Computed values

formula & space group & case & theory & electron affinity χ [eV] & expt. \\
\hline
(010) Lu2S2Te surface & Immm, no. 71 & 10.4 Å thick film & PBEsol & 3.7 & - \\
(110) chalcopyrite CuGaSe2 surface & - & 7.9 Å thick film & LDA+U & 4.4 & CuGaSe2 (I-42d): electron affinity = 4 eV \\
(001) RhSbS surface & P213, no. 198 & 12.0 Å thick film & r²SCAN+rVV10 & 4.6 & - \\
(010) Sc2InN3 surface & Pmmn, no. 59 & 6.8 Å thick film & WC & 2.7 & - \\